DFT results

Task: estimate the MS0 result for GaBP2(11-20) surface (P3m1) (5.2 Å thick film) (remark: doubtful: it includes the strain energy of another functional's geometry).
Answer: surface formation energy 0.7 J m⁻²

Q: What does r²SCAN+D3(BJ) give for a sheet of Hf2ZrTiTe8 (C2/m) (2 layers)?
A: The near-Fermi-level density of states (DOS, window half-width ≈ 0.2 eV) is 0.253 states/eV per atom.

Task: estimate the DFT-PBEsol result for Te substituting for Cl (site 2 of 2) in Ag4Cl3Br (I-42m) (1 in 12) (remark: doubtful).
Answer: cell spin magnetic moment 0.333 μB and largest atomic spin magnetic moment 0.080 μB

Q: What does AM05 give for neutral interstitial tin in Sn2GeSi9 (P1) (pure-element reservoirs, 24-atom supercell) (remark: doubtful: it includes the strain energy of another functional's geometry)?
A: The E_form is 2.8 eV.

Q: What does DFT-r2SCAN give for CaCuPtGe2(100) surface (I-4m2) (4.2 Å thick film)?
A: The near-Fermi-level density of states (DOS, window half-width ≈ 0.2 eV) is 0.416 states/eV per atom.

Task: estimate the HSE12s result for a neutral hafnium vacancy defect in HfS2 (Fd-3m) (24 atoms per supercell) (remark: doubtful: the cell, or its vacuum, may be too small for this result).
Answer: calculated maximum gap around the Fermi energy 1.861 eV and calculated HOMO-LUMO energy gap ΔEHL 1.861 eV
In the lab, undoped HfS2 (P-3m1) shows a band gap of 1.9 eV.

Task: estimate the DFT-PBEsol result for gallium incorporated on the copper sublattice (site 1 of 2) in kesterite-type Cu2ZnSnS4 (1 out of 10).
Answer: calculated maximum gap around the Fermi energy 0.330 eV and calculated HOMO-LUMO energy gap ΔEHL 0.000 eV

Q: What does DFT-r2SCAN give for nickel incorporated on the chromium sublattice in Y2CrFe (R3m) (1 out of 7)?
A: The cell length a is 3.742 Å, the cell length c is 22.30 Å, the average distance from the dopant site to its 3 nearest neighbors is 2.241 Å and the per-atom volume change ΔV/V0 is -0.234 %.

Q: What does DFT-r2SCAN give for Zr3Se (I-4)?
A: The calculated VBM–CBM gap is 0.0 eV.

Q: What does PBEsol+DMFT give for CoCu5Al(100) surface (I4mm) (5.2 Å thick film)?
A: The quasiparticle mass renormalization is 3.169.

Q: What does DD-r²SCANH give for bismuth incorporated on the selenium sublattice in CuAl2AsSe2 (I-4m2) (1 out of 10) (remark: doubtful)?
A: The calculated maximum gap around the Fermi energy is 1.014 eV.

Q: What does DFT-HSE06 give for Cs4Au2AsP (Amm2)?
A: The Voigt–Reuss–Hill shear modulus is 5.10 GPa, the E_VRH is 13.89 GPa, the formation energy referenced to the Cmcm phases of Cs2AuAs and Cs2AuP is -0.212 meV atom⁻¹, the Poisson's ratio (Hill) is 0.360, the aggregate compressional wave velocity VP is 2.002 km/s and the isotropic aggregate VS is 0.935 km/s.

Q: What does DSH give for Cs2AsPS6 (Imm2)?
A: The calculated VBM–CBM gap is 4.0 eV.

Task: estimate the r²SCAN+D3(BJ) result for La8Sb5Te (I-4).
Answer: near-Fermi-level density of states (DOS, window half-width ≈ 0.4 eV) 0.901 states/eV per atom

Task: estimate the DFT (LDA) result for the (11-20) surface of Ba3Au (R-3m) (13.8 Å film).
Answer: near-Fermi-level density of states (DOS, window half-width ≈ 0.2 eV) 0.867 states/eV per atom

Q: What does DFT-PBEsol give for magnesium incorporated on the iron sublattice in FeB (Cmcm) (1 out of 12)?
A: The cell length a is 2.855 Å, the b-axis length is 7.427 Å, the cell length c is 2.966 Å, the average distance from the dopant site to its 7 nearest neighbors is 2.243 Å and the per-atom volume change ΔV/V0 is 1.752 %.